Simulation summary

Task: estimate the DFT-r2SCAN result for an O atom (bonded to 2 Ga and 1 Zn; 3.82 Å from the defect) at an O vacancy (charge 0; the missing O was bonded to 3 In and 1 Zn; nearest metals In at 1.9 Å, Zn at 1.9 Å, In at 2.1 Å, In at 3.2 Å and Zn at 3.5 Å) in amorphous 3:2:1 indium-gallium-zinc oxide (remark: not checked against measurements; a learned potential made the glass; it may ionize in a larger cell; with the core hole its sign may differ).
Answer: initial-state O 1s binding-energy shift (relative to its element's mean in the defect-free film) -0.67 eV and initial-state O 1s binding-energy shift (relative to the same atom without the defect) -0.13 eV

Task: estimate the DFT-r2SCAN result for an O atom (bonded to 3 In; 3.25 Å from the defect) at interstitial H (charge -1; as H on metal; nearest metals Zn at 1.6 Å, Zn at 1.6 Å, In at 2.9 Å, In at 2.9 Å and In at 3.2 Å) in indium zinc oxide (amorphous, 1 In per 1 Zn) (remark: not checked against measurements; a learned potential made the glass; usually not the lowest form at this charge; includes a lasting rearrangement of the glass; without the cell's charged background, about 0.2 eV higher per unit of positive charge; with the core hole its sign may differ).
Answer: initial-state O 1s binding-energy shift (relative to its element's mean in the defect-free film) -0.16 eV and initial-state O 1s binding-energy shift (relative to the same atom without the defect) -0.04 eV

Task: estimate the DFT-r2SCAN result for an O atom (bonded to 1 In and 3 Zn; 3.36 Å from the defect) at interstitial H (charge +1; as a hydroxyl; nearest metals Zn at 2.4 Å, Zn at 2.4 Å, Zn at 2.6 Å, In at 2.6 Å and In at 2.9 Å) in indium zinc oxide (amorphous, 1 In per 3 Zn) (remark: not checked against measurements; a learned potential made the glass; without the cell's charged background, about 0.2 eV higher per unit of positive charge; with the core hole its sign may differ).
Answer: initial-state O 1s binding-energy shift (relative to its element's mean in the defect-free film) 0.09 eV and initial-state O 1s binding-energy shift (relative to the same atom without the defect) 0.05 eV

Q: What does DFT-r2SCAN give for an O atom (bonded to 1 In, 1 Ga and 2 Zn; 3.99 Å from the defect) at an O vacancy (charge +2; the missing O was bonded to 1 In, 1 Ga and 1 Zn; nearest metals Zn at 1.9 Å, In at 2.2 Å, Zn at 2.5 Å, Ga at 3.1 Å and Zn at 3.4 Å) in amorphous phase of InGaZnO4 (270 K/ps quench) (remark: not checked against measurements; a learned potential made the glass; includes a lasting rearrangement of the glass; without the cell's charged background, about 0.2 eV higher per unit of positive charge; with the core hole its sign may differ)?
A: The initial-state O 1s binding-energy shift (relative to its element's mean in the defect-free film) is 0.26 eV and the initial-state O 1s binding-energy shift (relative to the same atom without the defect) is 0.37 eV.

Task: estimate the DFT-r2SCAN result for an O atom (bonded to 2 Ga and 1 Zn; 2.84 Å from the defect) at interstitial H (charge +1; as a hydroxyl; nearest metals Zn at 2.3 Å, Ga at 2.3 Å, Zn at 2.8 Å, Ga at 2.9 Å and Ga at 3.0 Å) in amorphous 1:3:2 indium-gallium-zinc oxide (remark: not checked against measurements; a learned potential made the glass; includes a lasting rearrangement of the glass; without the cell's charged background, about 0.2 eV higher per unit of positive charge; with the core hole its sign may differ).
Answer: initial-state O 1s binding-energy shift (relative to its element's mean in the defect-free film) 0.89 eV and initial-state O 1s binding-energy shift (relative to the same atom without the defect) 0.04 eV

Q: What does DFT-r2SCAN give for an O atom (bonded to 3 In and 1 Zn; 3.98 Å from the defect) at interstitial H (charge +1; as a hydroxyl; nearest metals Zn at 2.4 Å, In at 2.6 Å, In at 2.7 Å, In at 2.8 Å and In at 3.4 Å) in amorphous In-Ga-Zn oxide (In:Ga:Zn = 3:1:1) (remark: not checked against measurements; a learned potential made the glass; without the cell's charged background, about 0.2 eV higher per unit of positive charge; with the core hole its sign may differ)?
A: The initial-state O 1s binding-energy shift (relative to its element's mean in the defect-free film) is 0.33 eV and the initial-state O 1s binding-energy shift (relative to the same atom without the defect) is 0.17 eV.

Task: estimate the DFT-r2SCAN result for an O atom (bonded to 4 In; 3.39 Å from the defect) at interstitial H (charge +1; as a hydroxyl; nearest metals In at 2.5 Å, In at 2.6 Å, In at 2.6 Å, In at 2.7 Å and In at 3.2 Å) in amorphous 10:1:1 indium-gallium-zinc oxide (remark: not checked against measurements; a learned potential made the glass; without the cell's charged background, about 0.2 eV higher per unit of positive charge; with the core hole its sign may differ).
Answer: initial-state O 1s binding-energy shift (relative to its element's mean in the defect-free film) -0.13 eV and initial-state O 1s binding-energy shift (relative to the same atom without the defect) 0.20 eV

Q: What does DFT-r2SCAN give for an O atom (bonded to 4 In; 2.43 Å from the defect) at an O vacancy holding two H (charge 0; as two H on metals; the missing O was bonded to 4 In; nearest metals In at 2.0 Å, In at 2.2 Å, In at 2.3 Å, In at 2.4 Å and In at 3.3 Å) in amorphous In2O3 (a-In2O3) (remark: not checked against measurements; a learned potential made the glass; with the core hole its sign may differ)?
A: The initial-state O 1s binding-energy shift (relative to its element's mean in the defect-free film) is 0.65 eV and the initial-state O 1s binding-energy shift (relative to the same atom without the defect) is 0.06 eV.